{"formula": "orthorhombic ordered Sn0.5Ge0.5", "sg": "Pmna, #53", "case": "-1% axial strain in the [010] direction", "xc": "GFN1-xTB (tight binding)", "E_strained − E_unstrained [meV per atom]": 0.542, "axial stress under uniaxial loading (tensile positive) [GPa]": -0.517}
{"formula": "triclinic ordered Mg0.5Cd0.5GeP1.5As0.5", "sg": "P1, #1", "case": "+1.5% axial strain in the [010] direction", "xc": "r²SCAN", "E_strained − E_unstrained [meV per atom]": 1.132, "axial stress under uniaxial loading (tensile positive) [GPa]": 1.071}